Computed values

Sb on the Ge site (SbGe) in wurtzite Si0.5Ge0.5 (1 out of 18) was studied in PET-OMAD-S (machine-learned potential), where its substitution energy equals 0.72 eV.
Within PET-OMAD-S (machine-learned potential), Al on the Pb site (AlPb) in ordered PbS0.5Se0.5 (space group R-3m) (1 out of 14) is found to have a substitution energy of -0.31 eV.
Sb on the S site (SbS) (site 1 of 3) in ordered ZrS1.5Se0.5 (space group P3m1) (1 out of 12) was studied in PBE+D3(BJ), where its substitution energy equals 2.99 eV.
Within PBEsol, Bi on the Sn site (BiSn) in SnZnO3 (space group C2/m) (1 out of 6) is found to have a substitution energy of 2.53 eV.